Calculated properties

1. H2HgF4 [C2/m], at 3 GPa: GW (G0W0@HSE06) computed band gap 6.09 eV
2. tetragonal ordered SrTe0.25Se0.75 [P4/mmm, tetragonal]: hybrid DFT (HSE06) computed band gap 2.75 eV
3. tetragonal In2HgSrGe [I4mm, tetragonal], -0.8% (110) biaxial strain: mBEEF computed band gap 0.00 eV
4. rock-salt lead monoselenide [Fm-3m, cubic], uniaxial ε_[111] = -3.6%, ε⊥ = 0: N12 (remark: doubtful: the gap is so narrow that the bands may be crossed or inverted) computed band gap 0.05 eV [observed: unstrained PbSe (halite, Fm-3m): band gap 0.26 eV (298 K)]